r2SCAN+rVV10 predicts that Bi8PdSr4 (space group Pmm2, No. 25) has a formation energy of -0.69 eV/atom.
r2SCAN gives AlBa3O5 (space group Pnma, No. 62) a magnetic moment of 0.00 μB/atom.
r2SCAN gives FeSr3N3(20-21) surface (space group P6_3/m, No. 176) a surface energy of 0.84 J/m2.
the study of adsorption in HSE06 (starting from r2SCAN's structures) predicts that the (01-12) surface of PdRhO2 (space group R-3m) has an adsorption energy of CO by HSE06 of -1.617 eV.